First-principles data

PBEsol (partly with r2SCAN force constants) + T-matrix and Boltzmann transport gives a Cl interstitial (Cl_i) in BN (F-43m, no. 216) (defect charge +1, carrier-phonon scattering not included) (remark: the same calculation in r2SCAN missed its lab check on dopants that give free carriers; the defect's scattering is probably a little low; may not be converged in the phonon mesh; from a small supercell, whose images affect the defect strongly; rough, as an atom is too loosely held to be harmonic; rough, as its distortion may be an artifact of one k-point) a defect concentration for a 10% reduction in lattice thermal conductivity at 300 K of 2.7e+18 per cm³ and a defect concentration for a 50% reduction in lattice thermal conductivity at 300 K of 3.4e+19 per cm³.

HSE06 (partly with r2SCAN force constants) + T-matrix and Boltzmann transport predicts that Pb on C's site in 3C-SiC (F-43m) (charge +3, 3 unpaired electrons, no free-carrier scattering) (remark: the same calculation in r2SCAN missed its lab check on dopants that give free carriers; the defect's scattering is probably a little low; leaves out scattering by the defect's spin or reorientation; from a small supercell, whose images affect the defect strongly) has a defect concentration for a 10% reduction in lattice thermal conductivity at 300 K of 2.3e+18 per cm³ and a defect concentration for a 50% reduction in lattice thermal conductivity at 300 K of 3.1e+19 per cm³.

PBEsol (partly with r2SCAN force constants) + T-matrix and Boltzmann transport predicts that Pt on Ga's site in ZnInGaO4 (R3m) (ordered model, neutral, 1 unpaired electron, averaged over directions) (remark: the same calculation in r2SCAN missed its lab check; leaves out scattering by the defect's spin or reorientation; the real, disordered material conducts heat much less well) has a defect concentration for a 10% reduction in lattice thermal conductivity at 300 K of 1.1e+19 per cm³ and a defect concentration for a 50% reduction in lattice thermal conductivity at 300 K of 2.5e+20 per cm³.

HSE06 (partly with r2SCAN force constants) + T-matrix and Boltzmann transport predicts that C on O's site in wurtzite ZnO (P63mc) (charge +4, C relaxed off the site, like an interstitial beside a vacancy, no free-carrier scattering, averaged over directions) (remark: the same calculation in r2SCAN missed its lab check on dopants that give free carriers; the defect's scattering is probably a little low; from a small supercell, whose images affect the defect strongly; rough, as an atom is too loosely held to be harmonic; the force constants are rough) has a defect concentration for a 10% reduction in lattice thermal conductivity at 300 K of 1.8e+18 per cm³ and a defect concentration for a 50% reduction in lattice thermal conductivity at 300 K of 3.1e+19 per cm³.

PBEsol (partly with r2SCAN force constants) + T-matrix and Boltzmann transport gives a Cr-for-Ga substitution (Cr_Ga) in cubic GaAs (charge state 0, 3 unpaired spins) (remark: the same calculation in r2SCAN missed its lab check; leaves out scattering by the defect's spin or reorientation; rough, as its electronic state depends on the k-points) a defect concentration for a 10% reduction in lattice thermal conductivity at 300 K of 1.7e+18 per cm³ and a defect concentration for a 50% reduction in lattice thermal conductivity at 300 K of 5.5e+19 per cm³.

r2SCAN + T-matrix and Boltzmann transport gives a N-for-Te substitution (N_Te) in cubic ZnTe (defect charge -1, carrier-phonon scattering not included) (remark: this method missed its lab check on dopants that give free carriers; the defect's scattering is probably a little low) a defect concentration for a 10% reduction in lattice thermal conductivity at 300 K of 1.9e+19 per cm³ and a defect concentration for a 50% reduction in lattice thermal conductivity at 300 K of 2.7e+20 per cm³.

HSE06 (partly with r2SCAN force constants) + T-matrix and Boltzmann transport gives a Pt interstitial (Pt_i) in zinc-blende GeSi (ordered structure, neutral charge state) (remark: the same calculation in r2SCAN missed its lab check; may not be converged in the phonon mesh; from a small supercell, whose images affect the defect strongly; the real, disordered material conducts heat much less well; rough, as an atom is too loosely held to be harmonic) a defect concentration for a 10% reduction in lattice thermal conductivity at 300 K of 6.7e+17 per cm³ and a defect concentration for a 50% reduction in lattice thermal conductivity at 300 K of 1.5e+19 per cm³.

r2SCAN + T-matrix and Boltzmann transport gives a Mn-for-Ga substitution (Mn_Ga) in hexagonal GaN (q = +2, 2 unpaired e⁻, directional avg., excl. free-carrier scattering) (remark: this method missed its lab check on dopants that give free carriers; the defect's scattering is probably a little low; leaves out scattering by the defect's spin or reorientation; the change in the bonds probably reaches beyond the atoms calculated) a defect concentration for a 10% reduction in lattice thermal conductivity at 300 K of 1.3e+19 per cm³ and a defect concentration for a 50% reduction in lattice thermal conductivity at 300 K of 2.9e+20 per cm³.